Calculated properties

At the DFT (PBE) level, hexagonal BaSn₅ in P6/mmm shows a volume of 30.8 Å³/atom.